First-principles data

| compound | symmetry | method | remark | result |
|---|---|---|---|---|
| Cr2SO4F2 | C2/c | PBE+U | - | net magnetization 0.00 μB/atom |
| PdTiGe2 | Pmm2 | MACE-MPA-0 (machine-learned potential) | doubtful: it relaxed to a cell whose proportions differ from the given one's by over 8%; without LO-TO splitting | highest Γ-point phonon frequency 239 cm-1 |
| PbHgSe2 | P-6m2 | optB88-vdW | - | V/N 35.4 Å3/atom |
| ZrS2 | P-3m1 | PBE+D3(BJ) | - | relative energy vs. the P21/c polymorph -7.63 meV atom⁻¹ |